HSE06+D3(BJ) predicts that As$_{2}$Se$_{5}$Sn (P1) has a calculated smallest direct gap of 1.878 eV.